r2SCAN+U run on VPt2O6 (C2/m) finished: ρ_calc = 9.01 g/cm3, energy relative to competing phases = 28 meV/atom
DFT (r2SCAN) run on Y2S3 (P63/m) finished: ρ_calc = 3.06 g/cm3, energy relative to competing phases = 87 meV/atom, E_coh per atom = 5.74 eV/atom; vs observed: Y2S3 (P21/m): cohesive energy = 5.91 eV per atom (heats of formation); Y2S3 (monoclinic, P21/m): density = 3.87 g/cm³ (theoretical density)
DFT (r2SCAN) run on SnNb2Ti (P42/mmc) finished: ρ_calc = 7.92 g/cm3, energy relative to competing phases = 44 meV/atom, E_coh per atom = 5.45 eV/atom, D(EF) = 1.15 per eV per atom
DFT (r2SCAN) run on Bi5Pt4Mg3Lu3 (I-4m2) finished: ρ_calc = 10.83 g/cm3, energy relative to competing phases = 50 meV/atom, E_coh per atom = 4.29 eV/atom, D(EF) = 0.122 per eV per atom
DFT (r2SCAN) run on MgGaF3 (Pm-3m) finished: ρ_calc = 3.98 g/cm3, energy relative to competing phases = 191 meV/atom, E_coh per atom = 4.31 eV/atom
rev-vdW-DF2 run on hexagonal GeSb2Te4 finished: ρ_calc = 6.31 g/cm3, energy relative to competing phases = 2 meV/atom; vs observed: density = 6.467 g/cm³ (stable, layered, calculated from lattice parameters)
DFT (LDA) run on Zn2Pd5 (I4/mmm) finished: ρ_calc = 11.54 g/cm3, energy relative to competing phases = 15 meV/atom, D(EF) = 0.46 per eV per atom
r2SCAN+D4 run on AlSiS (R-3m) finished: ρ_calc = 2.25 g/cm3, energy relative to competing phases = 23 meV/atom
DFT (r2SCAN) run on ThHo8 (I4/mmm) finished: ρ_calc = 9.11 g/cm3, D(EF) = 1.41 per eV per atom
DFT (r2SCAN) run on MgB2O4 (P21) finished: ρ_calc = 3.27 g/cm3, E_coh per atom = 6.35 eV/atom
DFT (r2SCAN) run on SrCs2GeO4 (I-4) finished: ρ_calc = 4.70 g/cm3, energy relative to competing phases = 53 meV/atom, E_coh per atom = 4.46 eV/atom
r2SCAN+rVV10 run on Sn3CoF3 (R3m) finished: ρ_calc = 6.49 g/cm3, energy relative to competing phases = 11 meV/atom, E_coh per atom = 4.10 eV/atom
DFT (r2SCAN) run on Y4AsSe3 (P4/mmm) finished: ρ_calc = 5.75 g/cm3, energy relative to competing phases = 13 meV/atom, E_coh per atom = 5.36 eV/atom, D(EF) = 0.43 per eV per atom
DFT (r2SCAN) run on Ti8C7 (Fm-3m) finished: ρ_calc = 4.80 g/cm3, energy relative to competing phases = 29 meV/atom, E_coh per atom = 7.00 eV/atom, D(EF) = 0.11 per eV per atom
DFT (r2SCAN) run on Be15SrO16 (P3) finished: ρ_calc = 3.16 g/cm3, E_coh per atom = 6.17 eV/atom
r2SCAN+rVV10 run on Ca3Sb2 (P213) finished: ρ_calc = 3.16 g/cm3, E_coh per atom = 3.54 eV/atom